Computed values

Br8 K1 Pu2 Tl1 (P2/m, #10)
functional: r2SCAN+U
energy above hull (E_hull): 55 meV/atom
D_calc: 4.83 g/cm^3

In3 Ir1 Pd2 Y3 (P-62m, #189)
functional: r2SCAN meta-GGA
imaginary part of the interband dielectric function at 3 eV: 11
imaginary part of the interband dielectric function at 5 eV: 7.8